Within r2SCAN molecular dynamics, the recoil ejection of HfF from the surface of reconstructed bare monoclinic HfO2(001) with 0.9 nm⁻² of O sites then each taken by 2 F (kick along the outward normal to the group HfF as a whole with ligands that it shared with its neighbours, which has 6 Hf-O and 1 F-Hf bonds to the surface and whose Hf lies 1.42 Å below the highest atom, 1.06 nm² cell at 0 K) (remark: not checked against measurements; it passes close to another atom; the threshold for a recoil of one of its atoms alone could be quite different) is found to have a recoil threshold E_th, Hf removed as HfFO2 of 23.5 eV.
The recoil ejection of S from the surface of S-modified Cu(111) (1.5 S nm⁻² added to the bare surface) (kick along the outward normal to the S atom, which has 3 S-Cu bonds to the surface and is outermost, 0.66 nm² cell at 0 K) was studied in r2SCAN molecular dynamics (remark: this method missed its lab check on differences between elements' cohesive energies), where its critical recoil energy equals 4.87 eV and its threshold recoil energy normalized to the frozen-atom removal energy equals 1.06.
Within r2SCAN molecular dynamics, the recoil ejection of SiF3 from the surface of Si0.5Ge0.5(100)(2×1) with one H at each end of every dimer, after taking up 4.9 × 10¹⁴ HF/cm² (kick along the outward normal to the group SiF3 as a whole, which has 1 Si-Ge bond to the surface and whose Si lies 1.44 Å below the highest atom, 1.22 nm² cell at 0 K) (remark: not checked against measurements; may be off, as the trajectory didn't conserve energy well; a weaker kick sends it skimming sideways, and might free it in the end; the threshold for a recoil of one of its atoms alone could be quite different) is found to have a recoil threshold E_th, Si removed as SiF3(GeH2) of 4.67 eV.